crystal & case & theory & remark & effect of solute on work of separation, per solute atom, Rice-Wang (positive = cohesion-enhancing, negative = embrittling), AlN-side fracture surface carrying the solute [eV] & areal change in work of separation caused by the solute (negative if embrittling), solute on the AlN fracture surface [J m⁻²] \\
\hline
interstitial F at the metastable form of the coincidence interface of C54 TiSi2(001) with N-terminated wurtzite AlN(000-1) & one solute atom per 0.79 nm², matched at 4:9 surface cells, rotated by 0.1°, AlN strained by 2.5% and 1.9%, with a the shortest axis and c the longest & r2SCAN & this method missed its lab check; an idealized interface, with no sites tried inside the AlN; the clean interface may be only metastable; a lower, rearranged form on a fracture surface isn't counted; the conductor would break within itself first; includes a transfer of charge that parted faces wouldn't have & 1.51 & 0.31 \\